Simulation summary

Calculations on a neutral La vacancy in rock-salt LaS [Fm-3m] (32-atom cell, S-rich) with r²SCAN yield an E_form of -2.43 eV.